Computed values

compound & symmetry & system & theory & remark & result \\
\hline
gaseous In(O)Me & - & name: methyloxoindium & PBE0-D3(BJ)//ωB97X-D3(BJ) & not checked against measurements & IE_v 8.62 eV; ionization energy (adiabatic) 8.36 eV; adiabatic electron affinity 0.81 eV; VDE of the anion 1.69 eV \\
YAG (Y$_3$Al$_5$O$_{12}$) & Ia$\bar{3}$d, no. 230 & ruthenium incorporated on the yttrium sublattice, in the growth that favours it most, with chemical potentials relative to the elements of 0 eV for Ru and -7.39 eV for Y & r²SCAN with HSE06 band edges & an unsure finite-size correction; not checked against measurements & formation energy E$_f$ of the defect with charge +3 for a Fermi level at the top of the valence band -2.02 eV; formation energy E$_f$ of the defect with charge -3 for a Fermi level at the top of the valence band 17.43 eV \\
Si(100)-(2×1) with H-Si-Si-H surface dimers (one H per dimer atom) & - & reaction Si-H* + SnCl4 → Si-Cl* + SnHCl3, 1.18 nm² cell & HSE06-D3(BJ)//r²SCAN+rVV10 & not checked against measurements & ΔE, separated reactants → adsorbed products -0.70 eV; overall reaction energy, separated reactants to separated products -0.26 eV; energy required to desorb the gaseous product 0.43 eV \\
CH$_3$_ad → CH$_2$_ad + H_ad on Mo(110) with a pre-existing CH$_3$ adlayer of density 7.1 nm⁻² & - & 1.12 nm² cell & r²SCAN+rVV10//rev-vdW-DF2 & not checked against measurements; the layer rearranges into a higher form than its reference, and a lower one may exist & ΔE$_{rxn}$ (species adsorbed separately) -0.47 eV \\
Si-terminated bare CoSi$_2$(111) surface (outermost trilayer Si-Co-Si) & - & surface Si atom (bonded to 3 Co, and to N of the adsorbate; 0.2 Å above the adsorbate-free surface's top heavy atom) beside intact adsorbed Ta(NMe2)5, coverage 0.91 per nm² & r²SCAN ΔSCF on r²SCAN+rVV10 geometries & its lab check passed, but had no case like this; at best metastable, as a reacted form is lower & Si 2p3/2 core-level binding energy relative to E$_F$ (calibrated against one experimental peak) 99.31 eV; ΔE$_B$(Si 2p3/2) relative to the substrate line -0.08 eV; ΔBE_initial(Si 2p3/2) vs. substrate peak 0.08 eV; final-state contribution to the Si 2p3/2 core-level shift relative to the substrate peak -0.16 eV \\
pseudomorphic Os/Ni(110) & - & - & DFT-PBEsol & the same calculation in r2SCAN+rVV10 missed its lab check on wetting & incremental formation energy per atom of layer 2 vs. unstrained bulk metal 0.74 eV \\
gas-phase dissociative electron attachment e⁻ + GaMe(iPr) → GaMe + iPr⁻ & - & - & PBE0-D3(BJ)//ωB97X-D3(BJ) & not checked against measurements & thermodynamic threshold energy at 0 K 1.43 eV \\
anation of aqueous [HfF$_2$(H$_2$O)$_6$]²⁺ by F⁻ yielding [HfF$_3$(H$_2$O)$_5$]⁺ + H$_2$O & - & - & ωB97M-V/SMD//B3LYP-D4 with no outer waters & this method missed its lab check; the method's mean absolute error on like measurements is 8.1 log units; a structure keeps a stray imaginary mode & log10 K$_{assoc}$ at T = 25 °C 23.5; Δ$_r$G⦵(25 °C) -134.0 kJ/mol \\
the aqueous cleavage of the Si-O bond of SiF2-O in the ring SiF2O(SiH2O)2 (a cluster model of strained SiO2) by HF & - & 3 further explicit waters, etchant at 1 mol/L, associative path & ωB97M-V/SMD//B3LYP-D4 & this method missed its lab check & electronic energy of the entrance-channel complex relative to the separated-reactant asymptote -29.8 kJ/mol; TS1 electronic energy relative to infinitely separated reactants (Si-F bond forming, 2 H transfers) -13.7 kJ/mol; electronic energy change on forming the intermediate adduct from the isolated reactants -35.4 kJ/mol; relative electronic energy of transition state 2 (Si-O scission and H transfer, separated reactants as zero) -17.9 kJ/mol; electronic energy of the post-reactive complex measured from the reactants at infinite separation -53.8 kJ/mol \\
polar orthorhombic (Pca21) Hf0.5Zr0.5O2 with Lu on 18.8% of the cation sites and compensating vacancies on 4.69% of the O sites & - & stress-free, one quasi-random Hf13Zr13Lu6O61 cell, single domain, axis 1 the long one and 3 along the polarization as counted from fluorite & DFT-PBEsol & not checked against measurements; the polar phase is strongly distorted & stiffness tensor element c$_{11}$ 342 GPa; stiffness tensor element c$_{22}$ 372 GPa; stiffness tensor element c$_{33}$ 373 GPa; stiffness tensor element c$_{23}$ 131 GPa; stiffness tensor element c$_{13}$ 115 GPa; stiffness tensor element c$_{12}$ 134 GPa \\
gaseous LaCl2⁻ & - & singlet, anion of: lanthanum dichloride & PBE0-D3(BJ)//ωB97X-D3(BJ) & - & ΔE$_{elec}$(triplet − singlet) 0.08 eV \\
amorphous phase of In-Ga-Zn-O with 5:1:6 cation stoichiometry & - & H atom (neighbours Zn at 1.70 Å (which has 4 O), In at 2.28 Å (4 O); nearest O at 2.39 and 2.46 Å) with the most spin in its sphere at interstitial H (charge 0; as H on metal; nearest metals Zn at 1.7 Å, In at 2.3 Å, In at 2.5 Å, In at 3.1 Å and Zn at 3.2 Å) & LAK on r²SCAN geometries & a learned potential made the glass; the structure isn't a minimum in HSE06; this form is never the stable one in HSE06 & ¹H a$_{iso}$ 730 MHz; smallest-magnitude principal value of the ¹H hyperfine tensor 728 MHz; middle eigenvalue of the ¹H hyperfine matrix (ordered by magnitude) 729 MHz; ¹H hyperfine coupling tensor principal component (largest in magnitude) 732 MHz \\
4H-SiC & P63mc & Sb on C's site, 4H polytype, hexagonal (h) C site, charge +1, no free-carrier scattering, 1e20 defects/cm³ & HSE06 (partly with r²SCAN force constants) + T-matrix and Boltzmann transport & the same calculation in r2SCAN missed its lab check on dopants that give free carriers; the defect's scattering is probably a little low; from a small supercell, whose images affect the defect strongly & average phonon-defect scattering rate at 2 THz 1.9 ns⁻¹; average phonon-defect scattering rate at 3 THz 25 ns⁻¹; average phonon-defect scattering rate at 4 THz 620 ns⁻¹; average phonon-defect scattering rate at 6 THz 81 ns⁻¹; average phonon-defect scattering rate at 8 THz 120 ns⁻¹; average phonon-defect scattering rate at 12 THz 110 ns⁻¹ \\
W(001)/o-Hf$_{0.5}$Zr$_{0.5}$O$_2$/W(001) capacitor with an excess of 6.0 O/nm² & - & O atom (bonded to 1 W at 1.85 Å and 1 Hf at 1.96 Å with an angle of 126°; 1.5 Å into the orthorhombic Hf0.5Zr0.5O2 from the electrode's outer plane that the polarization points away from) in a stack & r²SCAN ΔSCF & atoms' shifts narrowly missed their lab check; one small model of the interface; the stack has a lower, rebuilt form; the shift's zero is unsure by a few tenths of an eV & O 1s core-level shift relative to the mean binding energy in orthorhombic Hf$_{0.5}$Zr$_{0.5}$O$_2$ 3 to 5.5 Å from the metal -0.60 eV \\
gaseous SnMe3(NHMe)⁺ & - & doublet, cation of: trimethyl(methylamido)tin & ωB97X-D3(BJ) & - & distance from central Sn to ligand C 2.106 Å; d(Sn–N) 2.216 Å; θ$_{min}$(C–Sn–C) 117 deg; maximum bond angle θ(C-Sn-C) 118 deg; smallest carbon–tin–nitrogen angle 98 deg; ∠(C–Sn–N)_max 100 deg \\
C$_2$H$_2$ on Si-terminated NbSi$_2$(10$\bar{1}$2) & - & - & detailed balance with unit sticking on optB88-vdW//rev-vdW-DF2 & the same calculation in rev-vdW-DF2 missed its lab check on binding energies & log10 of the desorption rate constant in s⁻¹ at 200 °C -9.9; log10 of the desorption rate constant in s⁻¹ at 300 °C -5.2; log10 of the desorption rate constant in s⁻¹ at 400 °C -1.9 \\